compound, space group, functional, E_f [eV atom⁻¹]
V2Rh3Cu, Cmmm, DFT (r2SCAN), -0.33